DFT results

Pa3As4 in I-43d | PBEsol | volume per atom: 21.6 Å³/atom
Na2Fe5O8 in C2 | r²SCAN | volume per atom: 13.4 Å³/atom
BaHgPb in P63/mmc | r²SCAN | volume per atom: 35.6 Å³/atom
Pr2Mo2O7 in I41/a | r2SCAN+U | volume per atom: 13.4 Å³/atom